Crystal, Space group, System, Theory, Calculated band gap Eg [eV]
monoclinic InCuCl4, "P2/m, monoclinic", under an applied pressure of 8 GPa, B3LYP, 2.67
trigonal In6PAs5, "P3m1, trigonal", "biaxial ε∥ = -1.2%, (0001) plane", HSE06, 0.55